Q: What does r²SCAN-D4/SMD//B3LYP-D4 give for Si–C bond cleavage in Si(CH2SiH3)F2-CH2SiH3 (SiC or SiCO cluster model) via acid hydrolysis with H3O⁺ in water (3 additional explicit water molecules, 1 M etchant, direct pathway without adduct formation) (remark: this method missed its lab check; probably too high, as the hydronium must stay beside the bond)?
A: The free energy of the pre-reaction complex with respect to the isolated reactants at 25 °C is 35.5 kJ/mol, the G_rel of the first TS (H transfer) at 25 °C, referenced to the free reactants is 178.2 kJ/mol, the Gibbs energy of the uncleaved intermediate referenced to infinitely separated reactants at 25 °C is 180.6 kJ/mol, the Gibbs energy of the second transition state relative to the separated reactants (Si-O forms, Si-C breaks and H transfer, 25 °C) is 192.4 kJ/mol and the Gibbs free energy of the product complex relative to the separated reactants at 25 °C is -42.5 kJ/mol.